ZrTaNb2N4 in Pmm2
functional: vdW-DF3-opt1
theoretical band-gap energy: 0.00 eV

tetragonal AuAlS2 in I-42d
functional: TPSSh
theoretical band-gap energy: 1.64 eV